crystal & symmetry & system & functional & computed band gap [eV] \\
\hline
hexagonal RbMo3Se3(10-10) surface & P6_3/m & t_film = 8.0 Å & HISS+SOC & 0.0 \\
SnGeSSe3 & P21/m & - & HSE12s & 0.9 \\
ZrPdAg & I4mm & (110) surface, 12.3 Å film & r2SCAN+SOC & 0.0 \\
orthorhombic CaScNi2Al4 & Amm2 & - & HISS & 0.0 \\